First-principles data

orthorhombic AlAu₂La₆ [Immm] was studied in r2SCAN meta-GGA, where its nearest-neighbour Au–Au distance equals 2.97 angstrom, its minimum La–Au interatomic distance equals 2.99 angstrom and its minimum La–Al interatomic distance equals 3.31 angstrom. orthorhombic Ba₃PSb [Cmmm] was studied in r²SCAN+rVV10, where its bulk/shear modulus ratio equals 2.36, its longitudinal sound velocity equals 3.17 km/s, its transverse speed of sound equals 1.65 km/s, its vm equals 1.85 km/s, its characteristic Debye temperature Θ equals 159 K and its κph,min equals 0.30 W/m-K. Within r2SCAN meta-GGA, cubic O₆Ra₂TiZr [Fm3̄m] is found to have a conduction-band effective mass of 0.81 mₑ. Within r²SCAN+rVV10, cubic BiGa [Fm3̄m] is found to have an absorptive part of the interband relative permittivity at 0.5 eV of 65, an absorptive part of the interband relative permittivity at 0.75 eV of 11, an absorptive part of the interband relative permittivity at 1 eV of 37, an absorptive part of the interband relative permittivity at 1.25 eV of 85, an absorptive part of the interband relative permittivity at 1.5 eV of 34 and an absorptive part of the interband relative permittivity at 2 eV of 14. orthorhombic HfScSi₄ [Amm2] was studied in r2SCAN meta-GGA, where its mean interband ε″ (800–2500 nm) equals 29. gamma-HZr [P4₂/mmc] was studied in r2SCAN meta-GGA, where its B0 equals 120 GPa. Within r2SCAN meta-GGA, hexagonal CaCu₄LaSi₂ [P6̄m2] is found to have a formation enthalpy of -0.38 eV per atom. 189Os Mössbauer spectroscopy of orthorhombic Cs₂O₅Os [Fmm2] was studied in r²SCAN+rVV10, where its Os isomer shift relative to a ¹⁸⁹Ir source equals -3.22 mm/s. trigonal AgCs₂H₆Rh [P3̄m1] was studied in r2SCAN meta-GGA, where its pressure coefficient of the band gap dE_g/dP equals 67.6 meV/GPa, its calculated slope of Eg versus the natural logarithm of volume equals -1.30 eV, its calculated direct band gap deformation potential ∂Eg,dir/∂ln V equals -1.44 eV and its bulk modulus B equals 19.2 GPa. orthorhombic HfSe₅Y₂ [Pnma] was studied in r2SCAN meta-GGA, where its density-of-states mass of conduction electrons equals 0.75 mₑ, its effective density of states at the conduction band edge at 300 K equals 1.6e+19 cm^-3, its splitting between the lowest and second-lowest conduction bands equals 0.26 eV, its mh* equals 0.64 mₑ, its effective hole mass for density of states calculations equals 0.63 mₑ and its effective density of states for holes at T = 300 K equals 1.3e+19 cm^-3. Within r²SCAN+rVV10, monoclinic CrS₆Tl₂U₂ [C2/m] is found to have a total magnetic moment per atom of 0.73 μ_B/atom. Within r2SCAN meta-GGA, Sr2Rh3ZnGa4 [P-4m2] is found to have an absorptive part of the interband relative permittivity at 3 eV of 7.9 and an absorptive part of the interband relative permittivity at 5 eV of 4.0. trigonal AlF₆InMn [P312] was studied in r²SCAN+U, where its total magnetic moment per atom equals 0.56 μ_B/atom. Within r2SCAN meta-GGA, orthorhombic Au₄InZn [Imma] is found to have an average partial charge on gold by Bader partitioning of -0.36 e, an average partial charge on zinc by Bader partitioning of 0.70 e and an average partial charge on indium by Bader partitioning of 0.75 e. Within r2SCAN meta-GGA, BaCaCu2Si2 [P-3m1] is found to have an optical reflectivity R at 450 nm of 51 %, an optical reflectivity R at 550 nm of 55 %, an optical reflectivity R at 633 nm of 61 % and an optical reflectivity R at 650 nm of 62 %. tetragonal InLa₂Pt₃Sn₄ [P4̄m2] was studied in r2SCAN meta-GGA, where its volume equals 23.5 Å3/atom. Within r²SCAN+rVV10, Na3Sr2US6 [C2/m] is found to have a volume of 24.3 Å3/atom. Cs2KEuF6 [Fm-3m] was studied in r2SCAN meta-GGA, where its density-of-states mass of conduction electrons equals 19 mₑ, its effective density of states at the conduction band edge at 300 K equals 2e+21 cm^-3, its E(next same-spin CB) − E(lowest CB) equals 4.26 eV, its separation between Ec↑ and Ec↓ equals 3.73 eV, its effective hole mass for density of states calculations equals 34 mₑ and its effective density of states for holes at T = 300 K equals 4.9e+21 cm^-3. tetragonal Ag₂InSe₄Sr [I4̄2m] was studied in r²SCAN+rVV10, where its reflectance dip wavelength equals 420 nm and its reflectance at the dip minimum equals 26 %. triclinic C₁₂H₁₂CuN₂O₈ [P1̄] was studied in r²SCAN+rVV10 shifted to the HSE06 gap, where its static refractive index n(0) equals 1.70, its ε_inf equals 2.88, its n(589 nm) equals 1.72, its optical birefringence (λ → ∞) equals 0.399, its double refraction for 589 nm light equals 0.424 and its Abbe number Vd equals 37. Within r2SCAN meta-GGA, orthorhombic MgPd₂Sr₂Zn [Ibam] is found to have an electric field gradient Vzz at Sr of 1.45 ×10²¹ V/m², a strontium electric field gradient (EFG) asymmetry parameter of 0.01, a Sr quadrupolar coupling magnitude of 10.7 MHz, a highest Sr NQR frequency of 1.78 MHz, an electric field gradient Vzz at Mg of 0.31 ×10²¹ V/m² and a magnesium electric field gradient (EFG) asymmetry parameter of 0.84. Within r²SCAN+U, orthorhombic O₃VZn [Cmcm] is found to have an electron effective mass along c of 1.5 mₑ, a me*[100] of 1.9 mₑ and a me*[010] of 8.0 mₑ. Within r²SCAN+rVV10, Cs2AgU3S8 [Cm] is found to have a Drude plasma frequency of 0.38 eV, an rms band velocity at the Fermi level of 1.49 ×10⁵ m/s, a ρ·λ of 558 ×10⁻¹⁶ Ω m², a lowest plasma frequency ωp of 0.01 eV, a maximum plasma frequency of 0.63 eV and a ρ0λ along the best axis of 208 ×10⁻¹⁶ Ω m². tetragonal AuLa₂Zn₇ [P4̄m2] was studied in r2SCAN meta-GGA, where its unscreened free-electron (Drude) plasma energy equals 4.40 eV, its smallest principal Drude plasma energy ħω_p equals 3.69 eV, its lowest plasmon energy equals 12.13 eV, its localised surface plasmon Q factor (−ε1/ε2) for 633 nm light equals 0.74, its solar absorptance of an opaque sample equals 33 % and its T_vis of a 10 nm film equals 31 %.